Crystal	Method	Remark	Log10 of the tunnelling current at breakdown [A/cm²]
10 µm of 3C-C, doped to 7e15 cm⁻³	Band-to-band tunnelling model with HSE06 gap and PBE momentum matrix elements	an upper limit	-20